| formula | symmetry | functional | remark | density [g/cm^3] | measured |
|---|---|---|---|---|---|
| CaAgSb2 | P4/nmm | r²SCAN+rVV10 | - | 6.48 | - |
| ZrTi2 | No. 63 | r2SCAN meta-GGA | elastically unstable | 5.35 | - |
| La2NiPt4Sb3 | No. 115 | r2SCAN meta-GGA | - | 11.4 | - |
| Fe7Ir | No. 139 | r2SCAN meta-GGA | - | 9.90 | - |
| Ba2Pd4Sn3Bi | No. 115 | r2SCAN meta-GGA | - | 8.38 | - |
| Ta8Cr | No. 139 | r2SCAN meta-GGA | - | 15.8 | - |
| Sr2ZnTeS5 | No. 36 | r2SCAN meta-GGA | - | 4.08 | - |
| LaNiO3 | No. 62 | r²SCAN+U | - | 7.16 | LaNiO3 (rhombohedral, R-3c): density 7.219 g/cm³ |
| BaAu4SnSb2 | No. 123 | r²SCAN+rVV10 | - | 10.7 | - |
| BaAg3Zn | No. 194 | r2SCAN meta-GGA | - | 7.39 | - |
| Ba2Ag3Sn6 | No. 189 | r2SCAN meta-GGA | - | 6.96 | - |
| Sc8Fe2Pd | No. 12 | r2SCAN meta-GGA | - | 4.18 | - |
| CaNbF6 | P-1 | r2SCAN meta-GGA | - | 2.72 | - |
| YPdTeO6 | P-31c | r2SCAN meta-GGA | - | 6.03 | - |
| AgAuF2 | No. 166 | r2SCAN meta-GGA | - | 9.27 | - |
| Y6IrGe2 | P-62m | r2SCAN meta-GGA | - | 6.32 | - |